Simulation summary

Task: estimate the SevenNet-0 (machine-learned potential) result for VCoNiSi<sub>3</sub> (No. 160) (+1.5% uniaxial strain along [1-100]).
Answer: energy relative to the unstrained cell 1.204 meV/atom and uniaxial stress, positive in tension 1.986 GPa

Task: estimate the LDA result for InSb (No. 63) (+2% biaxial strain in the (100) plane) (remark: doubtful).
Answer: energy relative to the unstrained cell 7.324 meV/atom

Task: estimate the TM result for NbTe<sub>4</sub> (No. 124) (+2.25% uniaxial strain along [001]).
Answer: energy relative to the unstrained cell 3.630 meV/atom and uniaxial stress, positive in tension 1.969 GPa

Task: estimate the PBEsol+D3(BJ) result for Ga3AlPAs3 (Pmm2) (-3% uniaxial strain along [100]).
Answer: energy relative to the unstrained cell 7.604 meV/atom and uniaxial stress, positive in tension -3.764 GPa

Task: estimate the r2SCAN result for Ga<sub>3</sub>In<sub>3</sub>P<sub>2</sub>Sb<sub>4</sub> (No. 8) (+3% biaxial strain in the (001) plane).
Answer: energy relative to the unstrained cell 17.17 meV/atom and mean in-plane stress, positive in tension 3.053 GPa

Q: What does PET-OMat-S+D3(BJ) (machine-learned potential) give for gamma-SeO<sub>2</sub> (-3% biaxial strain in the (001) plane, other dimensions held)?
A: The energy relative to the unstrained cell is 7.988 meV/atom and the mean in-plane stress, positive in tension is -3.208 GPa.

Task: estimate the PET-OMat-S (machine-learned potential) result for FeCo6Pt7 (C2/m) (+3% biaxial strain in the (001) plane).
Answer: energy relative to the unstrained cell 21.17 meV/atom and mean in-plane stress, positive in tension 8.143 GPa

Q: What does PET-OMat-S (machine-learned potential) give for NiTi (P31m) (+2% uniaxial strain along [0001])?
A: The energy relative to the unstrained cell is 1.430 meV/atom and the uniaxial stress, positive in tension is 1.698 GPa.

Task: estimate the r2SCAN result for YScN<sub>2</sub> (No. 5) (-1% biaxial strain in the (010) plane).
Answer: energy relative to the unstrained cell 3.708 meV/atom and mean in-plane stress, positive in tension -4.338 GPa

Q: What does PET-OMAD-S (machine-learned potential) give for AlGa2N3 (Cmc21) (-1.5% uniaxial strain along [001])?
A: The energy relative to the unstrained cell is 2.618 meV/atom and the uniaxial stress, positive in tension is -4.948 GPa.

Q: What does r2SCAN give for zircon-type ZrSiO<sub>4</sub> (+1% biaxial strain in the (110) plane)?
A: The energy relative to the unstrained cell is 2.082 meV/atom and the mean in-plane stress, positive in tension is 3.244 GPa.

Task: estimate the SevenNet-l3i5 (machine-learned potential) result for Mn<sub>3</sub>N (No. 182) (-0.8% biaxial strain in the (10-10) plane).
Answer: energy relative to the unstrained cell 1.236 meV/atom and mean in-plane stress, positive in tension -2.335 GPa

Task: estimate the PBEsol result for Pb<sub>4</sub>Mg<sub>2</sub>Se<sub>5</sub>Te (No. 164) (+1.2% biaxial strain in the (11-20) plane).
Answer: energy relative to the unstrained cell 2.253 meV/atom and mean in-plane stress, positive in tension 1.112 GPa

Task: estimate the MACE-MPA-0 (machine-learned potential) result for Zr<sub>4</sub>AsSe<sub>5</sub> (No. 12) (+2.4% biaxial strain in the (001) plane).
Answer: energy relative to the unstrained cell 10.21 meV/atom and mean in-plane stress, positive in tension 2.717 GPa

Q: What does PBEsol give for InBr (No. 63) (-4.5% biaxial strain in the (010) plane, other dimensions held) (remark: doubtful)?
A: The energy relative to the unstrained cell is 27.19 meV/atom.

Task: estimate the PET-OMat-S+D3(BJ) (machine-learned potential) result for Al<sub>5</sub>Sb<sub>3</sub>Te<sub>3</sub> (No. 25) (+1.5% biaxial strain in the (001) plane, other dimensions held).
Answer: energy relative to the unstrained cell 3.831 meV/atom and mean in-plane stress, positive in tension 1.294 GPa

Q: What does PET-OMAD-S (machine-learned potential) give for double perovskite NaLa<sub>2</sub>TaO<sub>6</sub> (-1.5% biaxial strain in the (001) plane)?
A: The energy relative to the unstrained cell is 3.519 meV/atom and the mean in-plane stress, positive in tension is -2.809 GPa.

Q: What does LDA give for Sb<sub>4</sub>S<sub>3</sub> (No. 166) (-2% biaxial strain in the (0001) plane) (remark: doubtful: it relaxed to a cell whose proportions differ from the given one's by over 8%)?
A: The energy relative to the unstrained cell is 6.323 meV/atom and the mean in-plane stress, positive in tension is -2.048 GPa.

Task: estimate the SevenNet-0 (machine-learned potential) result for cubic CaSiO3 perovskite (Pm-3m) (-0.75% biaxial strain in the (001) plane).
Answer: energy relative to the unstrained cell 1.039 meV/atom and mean in-plane stress, positive in tension -2.382 GPa

Task: estimate the MACE-MPA-0 (machine-learned potential) result for quaternary Heusler CrFeCoGe (F-43m) (-1.6% biaxial strain in the (001) plane).
Answer: energy relative to the unstrained cell 0.956 meV/atom and mean in-plane stress, positive in tension -0.491 GPa

Q: What does MACE-MPA-0 (machine-learned potential) give for MgLa<sub>2</sub>CrO<sub>6</sub> (No. 148) (+1.6% biaxial strain in the (0001) plane, other dimensions held)?
A: The energy relative to the unstrained cell is 7.196 meV/atom and the mean in-plane stress, positive in tension is 5.734 GPa.

Task: estimate the PBEsol result for NaInO<sub>2</sub> (No. 166) (-0.8% uniaxial strain along [1-100]).
Answer: energy relative to the unstrained cell 0.445 meV/atom and uniaxial stress, positive in tension -1.532 GPa

Task: estimate the MACE-MPA-0 (machine-learned potential) result for Y<sub>3</sub>IrAl<sub>3</sub>SnGe (No. 174) (+0.75% uniaxial strain along [11-20]).
Answer: energy relative to the unstrained cell 0.326 meV/atom and uniaxial stress, positive in tension 0.666 GPa

Task: estimate the PET-MAD-S 1.6 (machine-learned potential) result for WRuIr2O8 (Cmm2) (+1% uniaxial strain along [100]).
Answer: energy relative to the unstrained cell 1.429 meV/atom and uniaxial stress, positive in tension 4.089 GPa

Task: estimate the r2SCAN result for As<sub>4</sub>Te<sub>3</sub> (No. 166) (-0.8% biaxial strain in the (0001) plane).
Answer: energy relative to the unstrained cell 0.867 meV/atom and mean in-plane stress, positive in tension -0.648 GPa

Q: What does MACE-MPA-0 (machine-learned potential) give for SnGeSeTe (R3m) (-2% biaxial strain in the (10-10) plane)?
A: The energy relative to the unstrained cell is 2.975 meV/atom and the mean in-plane stress, positive in tension is -0.845 GPa.

Q: What does CHGNet 0.3.0 (machine-learned potential) give for Hg<sub>7</sub>O<sub>3</sub>Cl<sub>2</sub> (No. 57) (+1% biaxial strain in the (001) plane)?
A: The energy relative to the unstrained cell is 0.323 meV/atom and the mean in-plane stress, positive in tension is 0.200 GPa.

Task: estimate the PBEsol result for Mg<sub>3</sub>P<sub>2</sub>O<sub>8</sub> (No. 64) (+2% biaxial strain in the (001) plane, other dimensions held).
Answer: energy relative to the unstrained cell 5.996 meV/atom and mean in-plane stress, positive in tension 5.082 GPa

Q: What does PBEsol give for La<sub>2</sub>Pd<sub>3</sub>CuGa<sub>4</sub> (No. 115) (-2.4% uniaxial strain along [100]) (remark: doubtful)?
A: The energy relative to the unstrained cell is 3.025 meV/atom.

Q: What does r2SCAN give for TaW<sub>3</sub>Mo<sub>4</sub>Ru<sub>4</sub>Pt<sub>4</sub> (No. 71) (-4.5% biaxial strain in the (001) plane, other dimensions held) (remark: doubtful)?
A: The energy relative to the unstrained cell is 150.1 meV/atom.

Task: estimate the HSE06 result for Sn<sub>3</sub>Ge<sub>12</sub>Si (No. 160) (-0.8% biaxial strain in the (0001) plane).
Answer: energy relative to the unstrained cell 1.589 meV/atom and mean in-plane stress, positive in tension -1.323 GPa

Q: What does CHGNet 0.3.0 (machine-learned potential) give for cubic CsPbCl<sub>3</sub> (No. 221) (-1% biaxial strain in the (001) plane)?
A: The energy relative to the unstrained cell is 1.175 meV/atom and the mean in-plane stress, positive in tension is -0.456 GPa.